Simulation summary

Formula, Symmetry, System, Method, Remark, Mean carrier speed at the Fermi energy [10⁵ m/s]
rhombohedral SrPdCu2, "R-3m, #166", keeping the SrAgCu2 lattice, HSE06, -, 8.197
rhombohedral LaCaPtAl, "R3m, #160", -, PBEsol, doubtful, 2.061